monoclinic YTbK2Se4 (P2/m) / r²SCAN+rVV10 / shortest Tb–Se distance: 2.88 Å / shortest Y–Se distance: 2.88 Å / shortest K–Se distance: 3.27 Å
trigonal VHgSbI6 (P312) / HSE / magnitude of the largest V magnetic moment within atomic spheres: 2.63 μ_B / magnitude of the largest Hg magnetic moment within atomic spheres: 0.35 μ_B
triclinic ScPSe2S2 (P-1) / r²SCAN+rVV10 / first-order pressure coefficient of the electronic gap: -78.4 meV/GPa / calculated band gap volume deformation potential: 1.42 eV / calculated direct band gap deformation potential ∂Eg,dir/∂ln V: 2.13 eV / bulk modulus: 18.1 GPa
orthorhombic CuEr2KSe4 (Cmcm) / r²SCAN / electron DOS mass mde: 0.96 m0 / conduction-band effective DOS at room temperature: 2.4e+19 cm⁻³ / energy difference between the first and second conduction bands: 0.00 eV / effective mass (holes): 0.71 m0 / density-of-states mass md* for holes: 0.92 m0 / valence band effective density of states Nv at room temperature: 2.2e+19 cm⁻³
tetragonal CoFe (P4mm) / r²SCAN + SOC / anisotropy constant K: -0.26 MJ/m³ / MAE: -0.018 meV per magnetic atom / μ₀M_spin: 2.42 T; vs observed: Fe0.5Co0.5 (alloy): magnetic anisotropy constant = -0.0068 MJ/m³ (293 K, K1; composition in %); CoFe (phase not stated): saturation magnetisation = 2.4 T (298 K)
trigonal Cr2BiAgO8 (P-3m1) / r²SCAN / splitting of the top two valence bands: 0.00 eV
Ba2EuNbO6 (Fm-3m) / r²SCAN / average Bader charge of Ba: 1.59 e / average Bader charge of Eu: 2.05 e / average Bader charge of Nb: 2.87 e / average Bader charge of O: -1.35 e
cubic K2SBr6 (Fm-3m) / r²SCAN+rVV10 / enthalpy of formation: -0.90 eV/atom
La3Ga2Si2 (C2/m) / r²SCAN / g(EF): 0.42 per eV per atom
tetragonal Bi2DyO4Br (P4/mmm) / r²SCAN / effective mass of electrons: 0.27 m0
orthorhombic Be2CsPH2 (Cmcm) / r²SCAN / splitting of the top two valence bands: 0.14 eV
cubic Ru3Y4 (I-43m) / r²SCAN / rigidity modulus: 41.5 GPa / elastic modulus: 109 GPa / Poisson's ratio: 0.32 / calculated density: 7.18 g/cm³ / bulk modulus: 99.0 GPa / universal anisotropy index A^U: 0.61
tetragonal Ga5Mn2Nb (I4/mmm) / r²SCAN / modulus of the manganese nuclear quadrupole coupling e²Qq/h: 41.9 MHz / max. NQR freq. (Mn): 12.6 MHz
trigonal GdCeO2S (P3m1) / r²SCAN / electron DOS mass mde: 4.4 m0 / conduction-band effective DOS at room temperature: 2.3e+20 cm⁻³ / separation between the lowest conduction band and the next one of the same spin: 0.34 eV / E_CBM(opposite spin) − E_CBM: 0.21 eV / effective mass (holes): 29 m0 / density-of-states mass md* for holes: 15 m0
LiHoO2 (P21/c) / r²SCAN / 11 component of the elastic stiffness tensor in Voigt notation: 157 GPa / 12 component of the elastic stiffness tensor in Voigt notation: 85.6 GPa / 13 component of the elastic stiffness tensor in Voigt notation: 89.1 GPa / 22 component of the elastic stiffness tensor in Voigt notation: 216 GPa / 23 component of the elastic stiffness tensor in Voigt notation: 103 GPa / 33 component of the elastic stiffness tensor in Voigt notation: 203 GPa
trigonal MoWSe3S (P3m1) / r²SCAN+rVV10 shifted to the HSE06 gap / refractive index in the long-wavelength limit: 3.52 / ion-clamped dielectric constant: 12.4 / real refractive index (589 nm): 4.41 / long-wavelength refractive-index anisotropy: 0.733 / 589 nm birefringence: 1.553 / direct absorption onset at α = 1 μm⁻¹: 1.85 eV